First-principles data

| compound | space group | case | method | average nearest-neighbor distance [Å] | film thickness (nucleus to nucleus) [Å] | minimum nearest-neighbour distance [Å] |
|---|---|---|---|---|---|---|
| ScGaO₃ | Pnma | (1 0 0) facet, 10.8 Å film | PBE | 1.962 | 9.746 | 1.897 |